Simulation summary

With HSE, we obtain for interstitial Ag in amorphous Al3O3N (mean over sites) (remark: this method failed its lab check in oxides; a learned potential made the glass; the carrier often lies away from the defect) a (2+/+) defect level above the top of the valence band of 0.55 eV and a (2+/+) defect level below the bottom of the conduction band of 4.02 eV.
With r²SCAN, we obtain for 4H-zinc(II) selenide (P6$_{3}$mc) a √⟨u²⟩ per Cartesian component for Zn at 298 K of 0.113 Å and a √⟨u²⟩ per Cartesian component for Se at 298 K of 0.098 Å.
With r2SCAN with HSE06 band edges, we obtain for a Bi interstitial in orthorhombic bismuth orthovanadate (at the defect's most favorable μ limit) a formation energy ΔE$_{f}$ with the Fermi level at the center of the bandgap of 0.65 eV.
With r2SCAN+SOC, we obtain for Y2MnFeGe2C (Cm) a Mn orbital moment for magnetization along [1 0 0.85] of 0.016 μ_B, a Fe orbital moment for magnetization along [1 0 0.85] of 0.073 μ_B, a Mn orbital moment for magnetization along [0.07 0 1] of 0.010 μ_B and a Fe orbital moment for magnetization along [0.07 0 1] of 0.045 μ_B.
Calculations on cubic GaN(110)/sulvanite-type Cu$_{3}$VSe$_{4}$(110) with r2SCAN+rVV10 with HSE06 band edges yield a valence band step from Cu$_{3}$VSe$_{4}$ to GaN of -1.12 eV and a conduction band step from Cu$_{3}$VSe$_{4}$ to GaN of 0.18 eV.
With r2SCAN+rVV10, we obtain for the 193Ir Mössbauer spectrum of La$_{4}$IrSe$_{2}$S (P2/m) a quadrupole splitting (QS) at the Ir site of -7.02 mm/s, an EFG tensor eigenvalue V$_{zz}$ for Ir of -45.4 ×10²¹ V/m² and an EFG asymmetry parameter η at the Ir site of 0.16.
With HSE, we obtain for a complex of a substitutional Mg impurity at the Al site and a substitutional Si impurity at the Al site in rhombohedral lanthanum aluminum oxide (R$\bar{3}$c) (remark: a level of Mg_Al–Si_Al may be missing; shallow levels aren't counted) a most positive stable net charge of 2 e and a most negative thermodynamically stable charge state of 0 e.
With r2SCAN+rVV10, we obtain for HgPtCl$_{5}$ (C2/c) an EFG tensor eigenvalue V$_{zz}$ for Hg of 26.4 ×10²¹ V/m², an EFG asymmetry parameter η at the Hg site of 0.65, a Hg quadrupolar coupling magnitude of 247 MHz and a maximum mercury nuclear quadrupole resonance (NQR) frequency of 132 MHz.